Hg4ZnSe5 in R3m, +1% uniaxial strain along [0001] by DFT-PBEsol → cell volume per atom 28 Å^3/atom
SnCd3Se2Te2 in C2/m by MACE-MPA-0 (machine-learned potential) → cell volume per atom 27 Å^3/atom
LiCuClBr in No. 156 by optB88-vdW → cell volume per atom 22 Å^3/atom
Ge3Si in P-4m2, +0.75% uniaxial strain along [100] by GFN1-xTB (tight binding) → cell volume per atom 24 Å^3/atom